Simulation summary

- RuNi₃ [Pm3̄m, No. 221], with the lattice vectors of RuPd₃: PET-OMat-S (machine-learned potential) bulk elastic modulus 46 GPa
- TaNi₄ [R3̄m, No. 166]: PBEsol bulk elastic modulus 202 GPa
- HfAgSi₂ [P4/nmm, No. 129], with the lattice vectors of HfCuSi₂: HSE06 bulk elastic modulus 191 GPa
- NaBiTi2O6 [C2/c]: HISS bulk elastic modulus 43 GPa
- V2NbCo3 [P4/mmm]: HSEsol (remark: doubtful: it relaxed to a cell whose proportions differ from the given one's by over 8%) bulk elastic modulus 203 GPa
- HfMnCoRh [F4̄3m, No. 216]: PET-OMat-S (machine-learned potential) bulk elastic modulus 150 GPa
- LaRhIn4Si2 [P4/mmm]: PBEsol bulk elastic modulus 85 GPa
- Ba₂LaBiO₆ [C2/m, No. 12]: r2SCAN bulk elastic modulus 115 GPa
- PdSiSe [Pca2₁, No. 29], with the lattice vectors of PdSiS: r2SCAN bulk elastic modulus 175 GPa
- Hf₂Mn [C2/m, No. 12]: PET-OMat-S (machine-learned potential) bulk elastic modulus 122 GPa
- LaCeCu₂Ge₂ [P6̄m2, No. 187]: MACE-MPA-0 (machine-learned potential) bulk elastic modulus 68 GPa
- Sc4Bi2PSe [P4/mmm]: HSE06 bulk elastic modulus 78 GPa
- Ba₂GaTaO₆ [Fm3̄m, No. 225]: PET-MAD-S 1.6 (machine-learned potential) bulk elastic modulus 165 GPa
- Ru₃Ir₂Ni₂ [R3̄m, No. 166]: PBEsol bulk elastic modulus 318 GPa
- IrCuAl₆ [P6̄m2, No. 187]: PET-OMat-S (machine-learned potential) bulk elastic modulus 115 GPa
- Ni₂AgCuIn₈ [P422, No. 89]: r2SCAN bulk elastic modulus 78 GPa
- kesterite CZGeS [I4̄, No. 82]: HSE12s bulk elastic modulus 74 GPa
- Cs₅AuCl₄ [C2/m, No. 12]: PET-OMAD-S+D3(BJ) (machine-learned potential) bulk elastic modulus 16 GPa
- K₂Li₂HfSe₄ [C2/m, No. 12]: PET-OMAD-S+D3(BJ) (machine-learned potential) bulk elastic modulus 40 GPa
- Rb₃VCO₈ [Cm, No. 8]: PET-MAD-S 1.6 (machine-learned potential) bulk elastic modulus 29 GPa
- Sr₂HfIrO₆ [C2/m, No. 12]: r2SCAN bulk elastic modulus 184 GPa
- YPt₂Ni [P4/mmm, No. 123]: PET-OMat-S (machine-learned potential) bulk elastic modulus 151 GPa
- Pd₄Ag₂ZnGa [P4/mmm, No. 123]: HSE06 bulk elastic modulus 132 GPa
- CsCdBiBr₆ [P312, No. 149]: PBEsol bulk elastic modulus 12 GPa
- CuCdHgGaSe4 [I-4]: PET-OMAD-S (machine-learned potential) bulk elastic modulus 58 GPa
- Rb2PdF3I [Amm2]: SevenNet-l3i5 (machine-learned potential) bulk elastic modulus 15 GPa
- Sc₂V₃Rh [R3̄m, No. 166]: SevenNet-0 (machine-learned potential) bulk elastic modulus 130 GPa
- HfTi₂GeO₈ [Cmmm, No. 65]: r2SCAN bulk elastic modulus 235 GPa
- Ti5C2N3 [Immm]: PBEsol bulk elastic modulus 288 GPa
- InNiF₃ [Pm3̄m, No. 221]: PET-OMat-S (machine-learned potential) bulk elastic modulus 79 GPa
- BSe [R3m]: rev-vdW-DF2 bulk elastic modulus 51 GPa
- Cs₃O₄F [I4/mmm, No. 139]: SevenNet-0 (machine-learned potential) bulk elastic modulus 19 GPa